First-principles data

β-Si3N4, antisite nitrogen on the silicon sublattice (N_Si), defect charge -2, C1 point symmetry / RPBE at r²SCAN's lattice (remark: the defect has a further local mode, which wasn't calculated) / interatomic distance d_N–N from the defect N, averaged over 2 adjacent N atoms: 1.446 angstrom